formula; case; functional; remark; distance between P and its nearest neighbor C in the +5 charge state [Å]; distance between P and its nearest neighbor C in the +3 charge state [Å]
3C-carborundum; phosphorus in an interstitial position (Pᵢ); HSE06 hybrid DFT; the guest may have taken a host atom's site; 1.75; 1.78